Crystal  Case  Theory  Remark  Segregation energy from a substitutional site in bulk Mo (negative if bound) [eV]
Sb solute atom at the [11̄0]-axis Σ3 symmetric tilt CSL boundary on the (111) plane of bcc Mo  solute on the Mo site 1.9 Å away from the interface plane, boundary area of 0.69 nm² per solute atom  DFT-r2SCAN  this method missed its lab check  -0.71